DFT results

tetragonal VMnP (space group No. 129)
functional: GGA-PBEsol
magnetic moment: 0.34 μB/atom

Fe2CoNi (space group P4/mmm), (110) surface, 6.1 Å film
functional: GGA-PBEsol
magnetic moment: 2.04 μB/atom

cubic Ru$_{2}$CoSn (space group No. 225), (110) surface plane, 4.4 Å thin film
functional: GGA-PBE
magnetic moment: 0.72 μB/atom

NiGe, (010) surface slab, ≈10 Å thick, Ni → Co substitution at the outermost Ni sites
functional: GGA-PBE
magnetic moment: 0.11 μB/atom

CoMgZn3O5 (space group Imm2)
functional: GGA-PBE
magnetic moment: 0.30 μB/atom

trigonal CrSbS$_{3}$ (space group No. 156), freestanding sheet, 2-layer-thick film
functional: rev-vdW-DF2
magnetic moment: 0.60 μB/atom

MoNi, (001) surface slab, thickness ≈ 11 Å, indexed as {001} in the underlying tetragonal cell, Nb substituted for the outermost Mo
functional: r²SCAN
magnetic moment: 0.21 μB/atom

hexagonal Co$_{3}$Ge$_{2}$ (space group No. 187)
functional: r2SCAN+rVV10
magnetic moment: 0.54 μB/atom

FeB, (001) film, about 7 Å thick
functional: LDA
magnetic moment: 0.63 μB/atom

orthorhombic Mn$_{2}$CoO$_{3}$ (space group No. 71), (001) surface plane, 8.9 Å thin film
functional: GGA-PBEsol
magnetic moment: 1.95 μB/atom

hexagonal MoFeB (space group No. 189)
functional: GGA-PBE
magnetic moment: 0.42 μB/atom

tetragonal SrCuMnAs$_{2}$ (space group No. 119), (100) surface plane, 8.1 Å thin film
functional: GGA-PBEsol
magnetic moment: 0.80 μB/atom

PdNi (space group R-3m)
functional: vdW-DF2
magnetic moment: 0.51 μB/atom

orthorhombic CoFe (space group No. 65), (100) surface plane, 8.3 Å thin film
functional: WC
magnetic moment: 2.20 μB/atom

monoclinic MnCoBi$_{4}$ (space group No. 10)
functional: GGA-PBE
magnetic moment: 0.47 μB/atom

cubic Mg$_{2}$CeLa (space group No. 225)
functional: LDA
magnetic moment: 0.21 μB/atom